Simulation summary

HSE06 gives HfSn2O6 [P42/mnm, #136] a calculated E_g of 4.15 eV. r2SCAN predicts that Sc2Mn3Al [C2, #5] has a calculated E_g of 0.00 eV.